Within HSEsol, cesium sodium indium chloride in #225 is found to have a net magnetic moment μ of 0.0 μB/atom.

the strontium zinc nickel oxide SrZnNiO$_3$ in #11 was studied in r²SCAN+U, where its maximum atomic magnetic moment μ$_{max}$ equals 1.67 μB, its μ$_{0M}$ equals 0.00 T and its lowest energy among non-FM spin configurations, referenced to FM equals -87 meV per magnetic atom.

the copper tin telluride Cu$_4$SnTe$_4$ in #2 was studied in r²SCAN+rVV10, where its volumetric mass density equals 6.45 g cm⁻³, its energy above the convex hull of competing phases equals 73 meV/atom, its cohesive energy E$_c$ equals 3.40 eV atom⁻¹ and its electronic density of states at the Fermi level N(E$_F$) equals 0.29 per eV per atom.

Within r²SCAN+rVV10, MgHgSe2 in I-42d is found to have a volumetric mass density of 5.79 g cm⁻³, an energy above the convex hull of competing phases of 36 meV/atom and a cohesive energy E$_c$ of 2.82 eV atom⁻¹.